Within binary-encounter-Bethe (BEB) theory on G0W0 levels//ωB97X-D3(BJ), gaseous In(OAc) (name: (acetato)indium) (remark: not checked against measurements) is found to have a Maxwellian electron-impact ionization rate coefficient at T<sub>e</sub> = 2 eV of 3.4e-16 m³/s, a Maxwellian electron-impact ionization rate coefficient at T<sub>e</sub> = 3 eV of 2.5e-15 m³/s, a Maxwellian electron-impact ionization rate coefficient at T<sub>e</sub> = 5 eV of 1.6e-14 m³/s and a Maxwellian electron-impact ionization rate coefficient at T<sub>e</sub> = 10 eV of 8.1e-14 m³/s.
Within binary-encounter-Bethe (BEB) theory on Hartree-Fock orbitals with an ωB97M-V threshold, gaseous ScO(OH) (name: hydroxooxoscandium) (remark: not checked against measurements) is found to have a Maxwellian electron-impact ionization rate coefficient at T<sub>e</sub> = 2 eV of 2.4e-16 m³/s and a Maxwellian electron-impact ionization rate coefficient at T<sub>e</sub> = 3 eV of 1.9e-15 m³/s.
Within binary-encounter-Bethe (BEB) theory on G0W0 levels//ωB97X-D3(BJ), gaseous BMe2(NMe3) (name: dimethyl(trimethylamine)boron) (remark: not checked against measurements) is found to have a Maxwellian electron-impact ionization rate coefficient at T<sub>e</sub> = 2 eV of 2.4e-15 m³/s, a Maxwellian electron-impact ionization rate coefficient at T<sub>e</sub> = 3 eV of 9.4e-15 m³/s, a Maxwellian electron-impact ionization rate coefficient at T<sub>e</sub> = 5 eV of 3.9e-14 m³/s and a Maxwellian electron-impact ionization rate coefficient at T<sub>e</sub> = 10 eV of 1.7e-13 m³/s.
gaseous W(vinyl)F5 (name: pentafluoro(vinyl)tungsten) was studied in binary-encounter-Bethe (BEB) theory on G0W0 levels//ωB97X-D3(BJ) (remark: not checked against measurements), where its Maxwellian electron-impact ionization rate coefficient at T<sub>e</sub> = 2 eV equals 1.1e-16 m³/s, its Maxwellian electron-impact ionization rate coefficient at T<sub>e</sub> = 3 eV equals 1.2e-15 m³/s, its Maxwellian electron-impact ionization rate coefficient at T<sub>e</sub> = 5 eV equals 1.1e-14 m³/s and its Maxwellian electron-impact ionization rate coefficient at T<sub>e</sub> = 10 eV equals 7.2e-14 m³/s.
Within binary-encounter-Bethe (BEB) theory on G0W0 levels//ωB97X-D3(BJ), gaseous i-C3F7I (name: heptafluoro-2-iodopropane) (remark: not checked against measurements) is found to have a Maxwellian electron-impact ionization rate coefficient at T<sub>e</sub> = 2 eV of 2.1e-16 m³/s, a Maxwellian electron-impact ionization rate coefficient at T<sub>e</sub> = 3 eV of 1.9e-15 m³/s, a Maxwellian electron-impact ionization rate coefficient at T<sub>e</sub> = 5 eV of 1.4e-14 m³/s and a Maxwellian electron-impact ionization rate coefficient at T<sub>e</sub> = 10 eV of 8.6e-14 m³/s.
gaseous HfF3Cl (name: chlorotrifluorohafnium) was studied in binary-encounter-Bethe (BEB) theory on G0W0 levels//ωB97X-D3(BJ) (remark: not checked against measurements), where its Maxwellian electron-impact ionization rate coefficient at T<sub>e</sub> = 2 eV equals 6.8e-17 m³/s, its Maxwellian electron-impact ionization rate coefficient at T<sub>e</sub> = 3 eV equals 8.8e-16 m³/s, its Maxwellian electron-impact ionization rate coefficient at T<sub>e</sub> = 5 eV equals 8.1e-15 m³/s and its Maxwellian electron-impact ionization rate coefficient at T<sub>e</sub> = 10 eV equals 5.3e-14 m³/s.
Within binary-encounter-Bethe (BEB) theory on G0W0 levels//ωB97X-D3(BJ), gaseous BClI2 (name: chlorodiiodoborane) (remark: not checked against measurements) is found to have a Maxwellian electron-impact ionization rate coefficient at T<sub>e</sub> = 2 eV of 6.6e-16 m³/s, a Maxwellian electron-impact ionization rate coefficient at T<sub>e</sub> = 3 eV of 5e-15 m³/s, a Maxwellian electron-impact ionization rate coefficient at T<sub>e</sub> = 5 eV of 3e-14 m³/s and a Maxwellian electron-impact ionization rate coefficient at T<sub>e</sub> = 10 eV of 1.3e-13 m³/s.
gaseous LuMe (name: methyllutetium) was studied in binary-encounter-Bethe (BEB) theory on G0W0 levels//ωB97X-D3(BJ) (remark: not checked against measurements), where its Maxwellian electron-impact ionization rate coefficient at T<sub>e</sub> = 2 eV equals 1.7e-15 m³/s, its Maxwellian electron-impact ionization rate coefficient at T<sub>e</sub> = 3 eV equals 7.2e-15 m³/s, its Maxwellian electron-impact ionization rate coefficient at T<sub>e</sub> = 5 eV equals 2.7e-14 m³/s and its Maxwellian electron-impact ionization rate coefficient at T<sub>e</sub> = 10 eV equals 9.3e-14 m³/s.
gaseous SiH2(OH2) (name: aquadihydridosilicon) was studied in binary-encounter-Bethe (BEB) theory on G0W0 levels//ωB97X-D3(BJ) (remark: not checked against measurements), where its Maxwellian electron-impact ionization rate coefficient at T<sub>e</sub> = 2 eV equals 7.2e-16 m³/s, its Maxwellian electron-impact ionization rate coefficient at T<sub>e</sub> = 3 eV equals 4e-15 m³/s, its Maxwellian electron-impact ionization rate coefficient at T<sub>e</sub> = 5 eV equals 1.8e-14 m³/s and its Maxwellian electron-impact ionization rate coefficient at T<sub>e</sub> = 10 eV equals 7.1e-14 m³/s.
gaseous ZrCl3(dmp) (name: trichloro(3-dimethylaminopropyl)zirconium) was studied in binary-encounter-Bethe (BEB) theory on G0W0 levels//ωB97X-D3(BJ) (remark: not checked against measurements), where its Maxwellian electron-impact ionization rate coefficient at T<sub>e</sub> = 2 eV equals 7e-16 m³/s, its Maxwellian electron-impact ionization rate coefficient at T<sub>e</sub> = 3 eV equals 6.2e-15 m³/s, its Maxwellian electron-impact ionization rate coefficient at T<sub>e</sub> = 5 eV equals 4.2e-14 m³/s and its Maxwellian electron-impact ionization rate coefficient at T<sub>e</sub> = 10 eV equals 2.2e-13 m³/s.
Within binary-encounter-Bethe (BEB) theory on G0W0 levels//ωB97X-D3(BJ), gaseous Cu(nacnac)(N2) (name: (N,N'-dimethyl-2,4-pentanediiminato)(dinitrogen)copper) (remark: not checked against measurements) is found to have a Maxwellian electron-impact ionization rate coefficient at T<sub>e</sub> = 2 eV of 1.6e-15 m³/s, a Maxwellian electron-impact ionization rate coefficient at T<sub>e</sub> = 3 eV of 8.8e-15 m³/s, a Maxwellian electron-impact ionization rate coefficient at T<sub>e</sub> = 5 eV of 4.5e-14 m³/s and a Maxwellian electron-impact ionization rate coefficient at T<sub>e</sub> = 10 eV of 2.1e-13 m³/s.
gaseous TiCl3 (name: titanium trichloride) was studied in binary-encounter-Bethe (BEB) theory on Hartree-Fock orbitals with an ωB97M-V threshold (remark: not checked against measurements), where its Maxwellian electron-impact ionization rate coefficient at T<sub>e</sub> = 2 eV equals 1.7e-16 m³/s, its Maxwellian electron-impact ionization rate coefficient at T<sub>e</sub> = 3 eV equals 1.8e-15 m³/s and its Maxwellian electron-impact ionization rate coefficient at T<sub>e</sub> = 5 eV equals 1.4e-14 m³/s.